Computed values

Task: estimate the r2SCAN+rVV10 result for the reaction GaEt3 → GaEt2* + Et* (dissociative adsorption) on unpassivated TiN(100) surface (1.16 nm² surface cell) (remark: a structure isn't fully relaxed).
Answer: Bader charge of the reacting Ti atom at the transition state 1.93 e, Bader charge of the reacting Ga atom at the transition state 1.05 e and Bader charge of the reacting C atom at the transition state -0.35 e

Q: What does r2SCAN+rVV10 give for the etch step *TiCl2 + HF(g) → *TiCl2-F + H (on 1 O), where F is shared with Ti (HF splitting its H-F bond) on surface-chlorinated rutile-type TiO<sub>2</sub>(110) with Cl areal densities of 2.6 nm⁻² (terminal) and 2.6 nm⁻² (bridging) (initial-state bond distances from one Ti at the site: 1.83, 1.84, 1.96 and 2.01 Å to O, 2.47 and 2.50 Å to Cl, surface cell of 1.15 nm²) (remark: includes the strain of a crowded layer; sensitive to the slab's thickness; the saddle covers only a later part of the step)?
A: The Bader charge of the reacting Ti atom at the transition state is 2.27 e, the Bader charge of the reacting O atom at the transition state is -1.27 e, the Bader charge of the reacting F atom at the transition state is -0.77 e and the Bader charge of the reacting H atom at the transition state is 0.74 e.